DFT results

| Formula | System | Functional | Remark | Nuclear quadrupole coupling constant CQ of ⁷³Ge [MHz] | net unpaired spin inside the atomic Voronoi polyhedron [electrons] |
|---|---|---|---|---|---|
| hexagonal La2O3 | N on the O site adjacent to Ge on the La site, charge +1, spin 1/2, on the O site with 4 La at a mean 2.39 Å, about C1 symmetry, nucleus: Ge with 3 O at 1.78 to 1.82 Å and 1 N at 1.83 Å, part of the defect, 1.83 Å from the atom with the most spin | PBEsol on HSE06 geometries | this charge is never the stable one | -37.7 | 0.002 |